We ran r2SCAN+rVV10 on the B interstitial in Cu3AsTe4 (I-42m, #121) (remark: with the framework broken) and found that its Eb of one added B atom is -1.79 eV.
When the B interstitial in Ni5LaGe3 (Cmcm, #63) is calculated with r2SCAN meta-GGA, the Eb of one added B atom is -1.02 eV, the V(host + one B atom) − V(host) is 7.6 Å3 and the change in total cell magnetisation on addition of one boron atom is 0.00 Bohr magnetons.
We ran r2SCAN meta-GGA on interstitial B in HfNbC (Pmn21) and found that its Eb of one added B atom is 0.72 eV, its V(host + one B atom) − V(host) is 2.5 Å3 and its change in total cell magnetisation on addition of one boron atom is 0.00 Bohr magnetons.
We ran r2SCAN+rVV10 on the B interstitial in luzonite-type In0.75Ga0.25As (P-43m, #215) (remark: with the framework broken) and found that its Eb of one added B atom is -3.70 eV.